{"formula": "gas-phase protolysis Ru(acac)2(CO)2 + N2H4 → Ru(NH2NH)(acac)(CO)2 + Hacac", "case": "Hacac: acetylacetone (enol), acac: acetylacetonate", "xc": "ωB97X-D3(BJ)", "new H–O bond length in the second product [Å]": 1.01, "Mayer bond order (MBO) of the newly formed H–O bond in the second product": 0.86}
{"formula": "transition state of the gas-phase protolysis MoO2(acac)2 + HI → MoO2(acac)I + Hacac", "case": "singlet path; Hacac: acetylacetone (enol), acac: acetylacetonate", "xc": "ωB97X-D3(BJ)", "incipient H–O bond distance [Å]": 1.05, "Mayer bond order of the forming H-O bond": 0.67}
{"formula": "reactant complex of the gas-phase protolysis Al(CH3CH(CH3)O)(CH3)2 + CH3SH → Al(CH3S)(CH3)2 + CH3CH(CH3)OH", "case": "2S+1 = 1", "xc": "ωB97X-D3(BJ)", "H-O bond distance (bond that forms during the reaction) [Å]": 3.18, "Mayer bond order of the new H–O bond made by the reaction": 0.00}
{"formula": "reactant complex of the gas-phase silylation Co(acac)2 + SiHCl3 → Co(SiCl3)(acac) + Hacac", "case": "quartet; Hacac: acetylacetone (enol), acac: acetylacetonate", "xc": "ωB97X-D3(BJ)", "H-O bond distance (bond that forms during the reaction) [Å]": 2.62, "Mayer bond order of the new H–O bond made by the reaction": 0.00}
{"formula": "protolytic cleavage of a ligand from RhCl3 by CH3C(O)OH yielding Rh(CH3C(O)O)Cl2 and HCl in the gas phase", "xc": "ωB97X-D3(BJ)", "length of the hydrogen–oxygen bond that reacts in the second reactant [Å]": 0.97, "Mayer bond order in reactant 2 of the H–O bond involved in the reaction": 0.95}
{"formula": "the transition state of the gas-phase silylation Ir(acac)(cod) + SiHCl3 → Ir(SiCl3)(cod) + Hacac", "case": "singlet path, step 1 of 2; Hacac: acetylacetone (enol), acac: acetylacetonate, cod: 1,5-cyclooctadiene", "xc": "ωB97X-D3(BJ)", "H-O bond distance (bond that forms during the reaction) [Å]": 2.33, "Mayer bond order of the new H–O bond made by the reaction": 0.00}
{"formula": "gas-phase reaction Hf(CH3O)(MeCp)2(CH3) + HOSiH2OSiH2OH → Hf(OSiH2OSiH2OH)(CH3O)(MeCp)2 + CH4", "case": "second reactant: a molecular model of a pair of neighbouring silanols; surface modeled: silica", "xc": "ωB97X-D3(BJ)", "H-O distance (shorter reacting bond in the second reactant) [Å]": 0.96, "H-O Mayer bond order (shorter reacting bond in the second reactant)": 0.94, "H-O distance (longer reacting bond in the second reactant) [Å]": 0.97}
{"formula": "reactant complex of the gas-phase protonolysis Cu(acac)2 + HN(CH3)2 → Cu(N(CH3)2)(acac) + Hacac", "case": "doublet; Hacac: acetylacetone (enol), acac: acetylacetonate", "xc": "ωB97X-D3(BJ)", "H-O bond distance (bond that forms during the reaction) [Å]": 2.86, "Mayer bond order of the new H–O bond made by the reaction": 0.00}